| Formula | Space group | Case | Functional | Average screening-induced shift of the oxygen 1s level [eV] |
|---|---|---|---|---|
| BaAu6O4 | Fm-3m | - | r²SCAN | 1.05 |
| AuInO2 | No. 166 | - | r²SCAN | 0.99 |
| Ba8Fe7GaSi4O28 | No. 1 | - | r²SCAN | 1.71 |
| Mn7FeNO17 | No. 1 | element: O | r²SCAN | 0.50 |